Computed values

| crystal | space group | method | HSE06 separation of the Weyl nodes closest to the Fermi level [Å⁻¹] | log10 conduction-band electron density (cm⁻³, HSE06, T = 300 K) |
|---|---|---|---|---|
| Ga4Sb3As | P-43m | HSE06 with spin-orbit coupling | 0.00 | 16.4 |